PBEsol ΔSCF on r²SCAN+rVV10 geometries predicts that a surface O atom (bonded to 2 H and Hf; donating an H bond to Cl; 0.2 Å above the adsorbate-free surface's top heavy atom) beside intact adsorbed TiCl4 on hydroxylated ($\bar{1}$11) surface of monoclinic HfO$_{2}$ with 2.3 terminal and 2.3 bridging OH groups per nm² (adsorbed at an areal density of 0.76/nm²) (remark: its lab check passed, but had no case like this; a bond of the surface opens) has a core-level O 1s binding energy (from the vacuum level of the adsorbate-free surface, calibrated to one measured line) of 539.23 eV and a core-level O 1s binding-energy shift (relative to the substrate's own line) of 3.89 eV.
PBEsol ΔSCF on r²SCAN+rVV10 geometries gives a surface O atom (bonded to H and Si; 0.4 Å below the surface's top heavy atom; one of 4 alike) of amorphous SiO2 with 4.1 OH per nm² (remark: its lab check passed, but had no case like this; one small patch, and a learned potential made the glass; the surface is metastable, as it has a lower form) a core-level O 1s binding energy (from the vacuum level, calibrated to one measured line) of 538.88 eV and a core-level O 1s binding-energy shift (relative to the substrate's own line) of 0.72 eV.
r²SCAN ΔSCF on r²SCAN+rVV10 geometries gives an O atom (bonded to C, and to Al of the surface; one of 2 alike) of intact adsorbed CoCp(CO)2 on bare α-Al2O3(0001) (coverage 0.73 per nm²) (remark: its lab check passed, but had no case like this; less sure, as electrons probably drifted into a level that the hole pulls down) a core-level O 1s binding energy (from the vacuum level of the adsorbate-free surface, calibrated to one measured line) of 539.83 eV, a core-level O 1s binding-energy shift (relative to the substrate's own line) of 4.49 eV and a final-state (screening) part of the O 1s shift (relative to the substrate's own line) of 0.00 eV.
HSE06 ΔSCF on r²SCAN+rVV10 geometries gives a surface O atom (bonded to H and 2 Zr; 0.3 Å below the surface's top heavy atom; one of 3 alike) of hydroxylated monoclinic ZrO2(-111), with 4.5 bridging OH per nm² (remark: its lab check passed, but had no case like this) a core-level O 1s binding energy (from the vacuum level, calibrated to one measured line) of 536.23 eV and a core-level O 1s binding-energy shift (relative to the substrate's own line) of 1.59 eV.
r²SCAN ΔSCF on r²SCAN+rVV10 geometries gives a surface O atom (bonded to Ga and In, and to Al of the adsorbate; 0.3 Å below the adsorbate-free surface's top heavy atom) beside intact adsorbed AlCl3 on bare a-InGaZnO$_{4}$ surface (adsorbed at an areal density of 0.86/nm²) (remark: its lab check passed, but had no case like this; one small patch, and a learned potential made the glass) a core-level O 1s binding energy (from the vacuum level of the adsorbate-free surface, calibrated to one measured line) of 536.55 eV, a core-level O 1s binding-energy shift (relative to the substrate's own line) of 0.52 eV, an initial-state part of the O 1s shift (relative to the substrate's own line) of 0.01 eV and a final-state (screening) part of the O 1s shift (relative to the substrate's own line) of 0.51 eV.
RPBE ΔSCF on r²SCAN+rVV10 geometries gives an O atom (in CHO; bonded to C, and to Si of the surface) of reacted HCOOH (split into OH (on Si) and CHO (on Co and Si)) on bare CoSi2(111), ending in a Si-Co-Si trilayer (coverage 0.91 per nm²) (remark: its lab check passed, but had no case like this; other products may be lower) a core-level O 1s binding energy (from the Fermi level, calibrated to one measured line) of 531.71 eV.